Simulation summary

Formula & Theory & Remark & Thermochemical threshold energy at 0 K [eV] \\
\hline
the gas-phase dissociative ionization e⁻ + AlEt3 → AlEt2⁺ + C2H5 + 2 e⁻ & r2SCAN-D4//ωB97X-D3(BJ) & not checked against measurements & 9.11 \\
polar dissociation of an isolated IrF(CO)2 molecule to IrF(CO)⁻ and CO⁺ by electron impact & r2SCAN-D4//ωB97X-D3(BJ) & not checked against measurements & 13.68 \\